CaPdIn<sub>5</sub> (space group #123) was studied in r2SCAN+SOC, where its formation energy equals -0.5 eV/atom.
Within HSE06, Rb<sub>2</sub>LaBiS<sub>4</sub> (space group #10) (under 4 GPa pressure) (remark: without LO-TO splitting) is found to have a highest zone-center phonon of 278 cm-1.
TaW2Ru (space group F-43m) was studied in PBEsol, where its lowest optical phonon at the zone centre (negative if imaginary) equals 134.1 cm⁻¹ and its electrons' mean free path at 300 K equals 3.528 nm.
Within r²SCAN, Mg<sub>2</sub>PbSnTe<sub>4</sub> (space group #25) (remark: without LO-TO splitting) is found to have a highest zone-center phonon of 192 cm-1.
Within TASK, CdNiC<sub>2</sub>O<sub>6</sub> (space group #148) is found to have a largest spin moment on one atom of 1.739 μB.
1T-PtSe<sub>2</sub> was studied in r2SCAN+D3(BJ) (remark: without LO-TO splitting), where its highest zone-center phonon equals 228 cm-1.
Within r2SCAN+rVV10, Zn6SeSTe4 (space group I222) is found to have an electron effective mass of 0.10 m_e.
Within HSE06, CaAg3Zn2 (space group P6/mmm) is found to have a density of states within about 0.2 eV of the Fermi level of 0.298 states/eV per atom.
BaRaSe<sub>2</sub> (space group #123) (superlattice with 1/1 periodicity) was studied in PBEsol, where its static dielectric constant equals 14.
Within LDA, HfZr<sub>2</sub>TiO<sub>8</sub> (space group #65) is found to have a volume of 12 Å³/atom.
Within PBEsol, Co<sub>4</sub>P<sub>4</sub>Se<sub>3</sub>S (space group #146) is found to have a bulk modulus of 164 GPa.
BeZn3TeS3 (space group R3m) was studied in HSE12, where its calculated smallest direct gap equals 2.804 eV, its hole mass (harmonic mean over directions) equals 0.415 m_e, its shear modulus (Hill average) equals 36.75 GPa, its Young's modulus (Hill average) equals 94.14 GPa, its elastic constant C11 equals 126.3 GPa and its elastic constant C12 equals 46.06 GPa.
Co3CuAl2 (space group P4mm) was studied in PBEsol, where its density of states within about 0.4 eV of the Fermi level equals 0.828 states/eV per atom, its spin polarisation near the Fermi level equals -33.98 % and its largest spin moment on one atom equals 1.399 μB.
Within r2SCAN+rVV10, InScGe<sub>2</sub>O<sub>7</sub> (space group #5) is found to have a formation energy of -2.4 eV/atom.
Within HSEsol+SOC, HfNbV<sub>2</sub>C<sub>4</sub> (space group #10) is found to have a calculated band gap of 0.0 eV.
Within PET-OMAD-S (machine-learned potential), ordered CdTe<sub>0.5</sub>Se<sub>0.5</sub> (space group #115) is found to have a shear modulus (Hill average) of 13.65 GPa, a Young's modulus (Hill average) of 37.20 GPa, a highest zone-centre vibration of the computed cell of 172.7 cm⁻¹, an energy of mixing from CdTe and CdSe in the F-43m structure of 14.38 meV/atom, a Poisson's ratio (Hill average) of 0.362 and a longitudinal speed of sound in a polycrystal of 3.311 km/s.